| Compound | Symmetry | System | Functional | Remark | Surface energy per unit area [J/m^2] |
|---|---|---|---|---|---|
| FrAsSe3 | P21 | (100) surface, 4.9 Å film | PET-MAD-S 1.6 (machine-learned potential) | - | 0.35 |
| (010)-oriented orthorhombic PdIrSi2 surface | Pmc21, No. 26 | 6.1 Å film | r2SCAN+SOC | - | 1.99 |
| (10-11)-oriented rhombohedral NiRh4Si2 surface | R-3m, No. 166 | 10.3 Å film | DFT-HSE06 | doubtful: it includes the strain energy of another functional's geometry | 1.66 |
| (0001)-oriented trigonal Pd2PtFe9 surface | P-3m1, No. 164 | 19.1 Å film | MACE-MPA-0 (machine-learned potential) | - | 1.75 |
| Pb3O4 | Pbam | (100) surface, 10.2 Å film | DFT-HSE06 | - | 0.23 |
| V8Au | I4/mmm | (100) surface, 8.9 Å film | DFT-r2SCAN | doubtful | 2.44 |
| (110)-oriented monoclinic CdSbO2Cl surface | P21/m, No. 11 | 13.2 Å film | DFT-PBEsol | - | 0.40 |
| (11-20)-oriented rhombohedral GaNiPdBa surface | R3m, No. 160 | 4.3 Å film | DFT-r2SCAN | - | 0.97 |
| Ba2Zn2PAsO | Cm | (010) surface, 10.1 Å film | DFT-PBEsol | - | 0.85 |
| (100)-oriented tetragonal Au2RhY surface | I-4m2, No. 119 | 8.3 Å film | DFT (LDA) | doubtful: it includes the strain energy of another functional's geometry | 1.83 |
| (100)-oriented tetragonal RhCaSb2 surface | P4/nmm, No. 129 | 6.5 Å film | vdW-DF3-opt1 | doubtful: it includes the strain energy of another functional's geometry | 0.99 |
| (010)-oriented orthorhombic InAg4Au surface | Cmmm, No. 65 | 12.5 Å film | r2SCAN+D3(BJ)+SOC | doubtful: it includes the strain energy of another functional's geometry | 1.44 |
| (100)-oriented tetragonal Ir2LaGeSi surface | I4mm, No. 107 | 12.4 Å film | DFT-PBEsol | - | 1.78 |
| (110)-oriented tetragonal AlNi2Mo surface | P4/mmm, No. 123 | 7.6 Å film | MS-B86bl | doubtful: it includes the strain energy of another functional's geometry | 2.22 |
| (110)-oriented tetragonal Au3Hf2 surface | I4/mmm, No. 139 | 4.9 Å film | DFT-r2SCAN | - | 1.38 |
| (100)-oriented tetragonal Sn2AuPdSr surface | P4/nmm, No. 129 | 9.3 Å film | DFT-PBEsol | - | 0.82 |
| Y3Sc2InN6 | C2/m | (100) surface, 10.0 Å film | DFT-HSE06 | doubtful: it includes the strain energy of another functional's geometry | 2.45 |
| (110)-oriented tetragonal CuPt2W surface | P4/mmm, No. 123 | 3.9 Å film | DFT-PBEsol | - | 2.57 |
| Ta6RhPt5 | Immm | (001) surface, 5.9 Å film | DFT-PBEsol | - | 2.78 |
| (100)-oriented tetragonal GaCuPt2Sr surface | I-4m2, No. 119 | 6.3 Å film | DFT-HSE06 | doubtful: it includes the strain energy of another functional's geometry | 1.01 |
| (110)-oriented tetragonal GaGe2Bi surface | I-42d, No. 122 | 6.4 Å film | TM | doubtful: it includes the strain energy of another functional's geometry | 0.63 |
| (001)-oriented orthorhombic CrScO3 surface | Pnma, No. 62 | 7.5 Å film | DFT-PBEsol | not the ground state | 1.74 |
| (110)-oriented tetragonal Sn4CdTe5 surface | I4, No. 79 | 13.9 Å film | DFT-HSE06 | doubtful: it includes the strain energy of another functional's geometry | 0.22 |
| (010)-oriented orthorhombic Pt2ScSi surface | Cmcm, No. 63 | 9.8 Å film | DFT-r2SCAN | - | 1.95 |
| (110)-oriented tetragonal AlIrSc2 surface | P4/mmm, No. 123 | 4.7 Å film | PET-OMat-S (machine-learned potential) | - | 1.31 |
| (100)-oriented tetragonal ZnAu5Sr surface | I-4m2, No. 119 | 3.6 Å film | DFT-HSE06 | doubtful: it includes the strain energy of another functional's geometry | 0.87 |
| (001)-oriented monoclinic Ga4SiO8 surface | C2/m, No. 12 | 15.1 Å film | MACE-MPA-0 (machine-learned potential) | - | 1.20 |
| (001)-oriented tetragonal Mn4CaGe6 surface | I-42m, No. 121 | 13.1 Å film | PET-OMat-S (machine-learned potential) | - | 1.18 |
| (10-10)-oriented hexagonal AlRuZr surface | P-62m, No. 189 | 14.7 Å film | r2SCAN+SOC | doubtful: it includes the strain energy of another functional's geometry | 1.88 |
| (100)-oriented orthorhombic Pt2Nb surface | Immm, No. 71 | 5.6 Å film | PET-MAD-S 1.6 (machine-learned potential) | - | 2.46 |
| (001)-oriented monoclinic RbBS3 surface | P21/c, No. 14 | 11.2 Å film | HISS | doubtful: it includes the strain energy of another functional's geometry | 0.34 |
| (100)-oriented tetragonal UCs2O4 surface | I4/mmm, No. 139 | 8.7 Å film | r2SCAN+D3(BJ)-ATM | - | 0.60 |